Simulation summary

- (001)-oriented gamma-TaNO surface, 12.8 Å thin film: r2SCAN EA 4.2 eV
- TlCO2H, (001) film, about 9 Å thick, with S for the outermost O: optB88-vdW EA 3.6 eV
- (100)-oriented ordered Mg$_{0.5}$Hg$_{0.5}$Te surface (space group Pmn2$_{1}$, orthorhombic), 9.2 Å thin film: HISS+SOC EA 3.6 eV
- ordered In$_{0.625}$Ga$_{0.375}$Te$_{0.5}$Se$_{0.5}$ (space group Cm, monoclinic), sheet, 2-layer stack: r²SCAN+D3(BJ)-ATM (remark: doubtful) EA 4.2 eV
- (11$\bar{2}$0)-oriented RbGaPH surface (space group P3m1, trigonal), 5.9 Å thin film: PBEsol EA 2.4 eV
- Cs2IrFCl5 (space group I4mm), (100) surface, 10.7 Å film: HSE06 EA 5.9 eV
- CaAl2O4 (space group P21/m), (010) surface, 5.7 Å film: LDA EA 1.7 eV
- CsPb2F5 (space group I4/mmm), (100) surface, 11.8 Å film: r²SCAN+rVV10 (remark: doubtful: the cell's symmetry or starting geometry may have kept it from a lower structure) EA 1.5 eV
- (001)-oriented β-LAH surface, 10.4 Å thin film: HSE06 EA 1.9 eV
- (10$\bar{1}$0)-oriented ordered Sn$_{0.5}$Ge$_{0.5}$ surface (space group P6$_{3}$mc, hexagonal), H-passivated thin film, t = 15.0 Å: PBEsol EA 4.2 eV
- CuBiSeTe, sheet: PBEsol+D3 EA 4.7 eV
- (110)-oriented CaBiS$_{2}$Br surface (space group C2/m, monoclinic), 7.7 Å thin film: HSE12s EA 3.7 eV
- (110)-oriented Nb$_{2}$Te$_{3}$ surface (space group P2$_{1}$/m, monoclinic), 9.5 Å thin film: HSE06 (remark: doubtful: this k-mesh is coarse for a metal) EA 3.5 eV
- (100)-oriented Sr$_{2}$Ca$_{2}$SbBiO surface (space group I4mm, tetragonal), 4.8 Å thin film: HSE06 EA 2.3 eV
- ordered ScSbSe$_{1.5}$Te$_{1.5}$, sheet: LAK (remark: doubtful) EA 3.9 eV
- (100)-oriented CsO$_{2}$Cl surface (space group Cmcm, orthorhombic), 12.9 Å thin film: PBEsol+D3 EA 2.0 eV